Crystal & Case & Method & Remark & Result \\
\hline
InGaZnO$_4$ in the amorphous phase & O atom (of a hydroxyl; neighbours Ga at 1.87 Å (which has 4 O), In at 2.27 Å (5 O); H at 0.993 Å; 0.99 Å from the defect) at an O vacancy holding two H (charge +2; as one H on metal and a hydroxyl; the missing O was bonded to 3 In and 1 Ga; nearest metals In at 2.1 Å, In at 2.2 Å, Ga at 2.3 Å, In at 2.4 Å and Ga at 3.4 Å) & HSE06 on r2SCAN geometries & such values missed their lab check; a learned potential made the glass & quadrupole coupling C_Q of ¹⁷O 5.75 MHz; field-gradient asymmetry η 0.76 \\
p(2×2) asymmetric-dimer structure of clean Ge(100) & reaction Ge2H6 → GeH2(GeH3)* + H*, 1.28 nm² supercell, gas pressure 10 Pa & transition-state theory on optB88-vdW//r2SCAN+rVV10 & r2SCAN+rVV10 missed its lab check on sticking probabilities; a lower path may exist; the product can fall back, so it assumes a further step that takes 1 s; with estimated vibrations & log10 of the net rate per site in s⁻¹, ignoring competing reactions (150 °C) 2.2; log10 of the net rate per site in s⁻¹, ignoring competing reactions (250 °C) 1.5; log10 of the net rate per site in s⁻¹, ignoring competing reactions (350 °C) -0.4; log10 of the net rate per site in s⁻¹, ignoring competing reactions (450 °C) -1.8 \\
amorphous SiO2 with 4.1 OH per nm² & MoO2Cl2 adsorbed on a full inhibitor layer of tris(dimethylamino)(methyl)silane (bound by SiMe(NMe2)3 + H* → SiC5H15N2* + C2H7N; 1.4 per nm²), 1.45 nm² cell & transition-state theory on r2SCAN+rVV10 & not checked against measurements; one patch of a glass that a learned potential made; the slab has a lower form; with estimated vibrations & log10 of the rate constant of molecular desorption in s⁻¹ (250 °C) 12.3 \\
gas-phase ion-pair formation e⁻ + SMe → CH3⁺ + S⁻ + e⁻ & parent molecule: methanethiyl radical & PBE0-D3(BJ)//ωB97X-D3(BJ) & not checked against measurements & thermochemical threshold energy at 0 K 11.09 eV \\